Simulation summary

| formula | symmetry | functional | bulk modulus [GPa] |
|---|---|---|---|
| YMnScS4 | Imma | DFT (r2SCAN) | 71 |
| Cd2Zn3Se5 | I-4m2 | DFT (r2SCAN) | 59 |
| Y$_{2}$Zr$_{2}$O$_{7}$ (yttrium zirconate) | P-1 | DFT (r2SCAN) | 173 |
| MnFe$_{4}$In$_{5}$O$_{15}$ | Cmcm | r²SCAN+U | 186 |